Simulation summary

crystal & system & theory & remark & desorption energy of the etching product [eV] \\
\hline
fluorinated monoclinic ZrO2(-111), with 18.0 F per nm² & reaction Zr(NMe2)3* + F* → Zr vacancy + ZrF(NMe2)3(g) at a top Zr atom (originally bonded to 6 F; already out on the surface, 6.4 Å from its lattice site), in a rebuilt form of the surface, 1.33 nm² cell & HSE06-D3(BJ)//r²SCAN+rVV10 & not checked against measurements; the last uptake includes an O atom's return to its site; the surface has many rebuilt forms, and lower ones may exist; the surface is metastable, as it has a lower form & 2.92 \\
MnCl$_{2}$(10$\bar{1}$4) slab & reaction Mn(C2H5)* + Cl* → Mn vacancy + MnCl(C2H5)(g) at a top Mn atom (originally bonded to 5 Cl), simulation cell with a 1.58 nm² cross-section parallel to the surface & RPBE//r²SCAN+rVV10 & not checked against measurements & 0.47 \\
MgF$_{2}$(110) slab & reaction Mg(SCH3)2* → Mg vacancy + Mg(SCH3)2(g) at a top Mg atom (originally bonded to 5 F), simulation cell with a 1.58 nm² cross-section parallel to the surface & HSE06-D3(BJ)//r²SCAN+rVV10 & not checked against measurements; a state may be metastable & 4.85 \\
ZnF2(110) & reaction Zn(N2H4)* + 2 F* → Zn vacancy + ZnF2(N2H4)(g) at a top Zn atom (originally bonded to 5 F), 1.65 nm² cell & RPBE//r²SCAN+rVV10 & not checked against measurements & 2.34 \\
clean Cu$_{2}$O(111) surface & reaction Cu(CF3COO)* + H* (on O) → Cu vacancy holding 1 H + Cu(CF3COO)(g) at a top Cu atom (originally bonded to 1 O), simulation cell with a 1.24 nm² cross-section parallel to the surface & r²SCAN+rVV10 & not checked against measurements; its electronic state is in doubt & 3.96 \\
fluorinated bixbyite Y2O3(111), with 3.1 F per nm² & reaction Y(NMe2)3* → Y vacancy + Y(NMe2)3(g) at a top Y atom (originally bonded to 3 O and 3 F), 1.94 nm² cell & r²SCAN+rVV10 & not checked against measurements; a state may be metastable & 6.63 \\
CoF2(110) & reaction Co(hfac)* + F* → Co vacancy + CoF(hfac)(g) at a top Co atom (originally bonded to 5 F), 1.25 nm² cell & RPBE//r²SCAN+rVV10 & not checked against measurements; its electronic state is in doubt & 0.69 \\
(01$\bar{1}$2) GaF$_{3}$ at the fivefold site & reaction Ga(CF3COO)3* → Ga vacancy + Ga(CF3COO)3(g) at a top Ga atom (originally bonded to 5 F), simulation cell with a 2.01 nm² cross-section parallel to the surface & rev-vdW-DF2//r²SCAN+rVV10 & not checked against measurements; a state may be metastable & 3.52 \\
SnF$_{4}$(001) slab & reaction Sn(dmae)* + 3 F* → Sn vacancy + SnF3(dmae)(g) (dmae = 2-dimethylaminoethoxide) at a top Sn atom (originally bonded to 6 F), simulation cell with a 1.65 nm² cross-section parallel to the surface & HSE06-D3(BJ)//r²SCAN+rVV10 & not checked against measurements & 4.42 \\